Ni10SnSiSe4 (space group Cmmm) was studied in r2SCAN-L (remark: doubtful: it includes the strain energy of another functional's geometry), where its energy of mixing from Ni5SnSe2 and Ni5SiSe2 in the I4/mmm structure equals 15.99 meV/atom.